Simulation summary

r²SCAN run on B1 Re2 V1 (Cmcm, #63) finished: net magnetization = 0.00 Bohr magnetons per atom
r²SCAN+U run on F1 Mn2 N1 (I-42d, #122) finished: net magnetization = 0.00 Bohr magnetons per atom
r²SCAN+U run on Co1 Cs1 F4 (Cmcm, #63) finished: net magnetization = 0.00 Bohr magnetons per atom
r²SCAN+rVV10 run on Ag3 Na1 O2 (Ibam, #72) finished: net magnetization = 0.00 Bohr magnetons per atom
HSE06 run on Cs2 O6 Pa1 U1 (Fm-3m, #225) finished: net magnetization = 0.10 Bohr magnetons per atom
r²SCAN run on Ce5 Pa1 (I41/amd, #141) finished: net magnetization = 0.00 Bohr magnetons per atom
HSE06 run on ordered Cs0.5Li0.5F (Fd-3m, #227) finished: net magnetization = 0.00 Bohr magnetons per atom
r²SCAN run on Ba1 O4 S1 (I41/amd, #141) finished: net magnetization = 0.00 Bohr magnetons per atom
r²SCAN run on Lu2GaGe2 (P4/mbm) finished: net magnetization = 0.00 Bohr magnetons per atom
r²SCAN run on Ag2 F6 Ir1 Li1 (R-3, #148) finished: net magnetization = 0.00 Bohr magnetons per atom
PBE run on F4 Si1 (I-43m, #217) finished: net magnetization = 0.00 Bohr magnetons per atom
r²SCAN+rVV10 run on Nb2 Pd1 S5 (C2/m, #12) finished: net magnetization = 0.00 Bohr magnetons per atom
r²SCAN run on Fe1 Li3 O4 (Cmmm, #65) finished: net magnetization = 0.00 Bohr magnetons per atom
r²SCAN run on P1 Pt2 Zn1 (Pmn21, #31) finished: net magnetization = 0.00 Bohr magnetons per atom
r²SCAN+rVV10 run on C2 O6 Rb1 V1 (R-3m, #166) finished: net magnetization = 0.00 Bohr magnetons per atom
r²SCAN run on NaBC2O6 (I-42d) finished: net magnetization = 0.00 Bohr magnetons per atom
r²SCAN+rVV10 run on Br1 F2 Mo1 (C2/m, #12) finished: net magnetization = 0.00 Bohr magnetons per atom
r²SCAN+U run on K1 Mn1 O4 V1 (R3c, #161) finished: net magnetization = 0.00 Bohr magnetons per atom
r²SCAN+rVV10 run on Bi1 Cs1 Na1 Sb1 (P212121, #19) finished: net magnetization = 0.00 Bohr magnetons per atom
PBE run on InTaO3 (P4mm) finished: net magnetization = 0.00 Bohr magnetons per atom
r²SCAN run on HgSiO2 (Fd-3m) finished: net magnetization = 0.00 Bohr magnetons per atom
rev-vdW-DF2 run on KAuTe (Cmcm) finished: net magnetization = 0.00 Bohr magnetons per atom
r²SCAN run on Cs1 F3 Fe1 (Cm, #8) finished: net magnetization = 0.00 Bohr magnetons per atom; vs measured: Cs1 F3 Fe1 (6H hexagonal perovskite, P63/mmc): saturation moment per atom = 0.262 μB (4.2 K)
r²SCAN+rVV10 run on O3 Pb1 S1 (R3m, #160) finished: net magnetization = 0.00 Bohr magnetons per atom
r²SCAN+U run on Cr1 F6 W1 (R3, #146) (remark: the magnetic order is undecided) finished: net magnetization = 0.75 Bohr magnetons per atom
r²SCAN+rVV10 run on rutile-type RuO2 finished: net magnetization = 0.00 Bohr magnetons per atom
r²SCAN+rVV10 run on ScHSe (P-6m2) finished: net magnetization = 0.00 Bohr magnetons per atom
r²SCAN run on Rh1 Ru1 U1 Zn1 (P4/nmm, #129) finished: net magnetization = 0.42 Bohr magnetons per atom
r²SCAN+U run on Li2NiMnO4 (P2) finished: net magnetization = 0.38 Bohr magnetons per atom
r²SCAN run on Ag2 Cs3 O4 (Cmcm, #63) finished: net magnetization = 0.00 Bohr magnetons per atom
r²SCAN run on Lu6 O7 S2 (P-3m1, #164) finished: net magnetization = 0.00 Bohr magnetons per atom
PBE run on B10 Gd3 V2 (P6/mmm, #191) finished: net magnetization = 0.00 Bohr magnetons per atom